Computed values

monoclinic Mg-Au compound MgAu$_5$ (space group C2/m)
functional: r2SCAN
single-crystal elastic constant C11: 178 GPa
single-crystal elastic constant C12: 125 GPa
single-crystal elastic constant C13: 110 GPa
single-crystal elastic constant C22: 168 GPa
single-crystal elastic constant C23: 112 GPa
single-crystal elastic constant C33: 178 GPa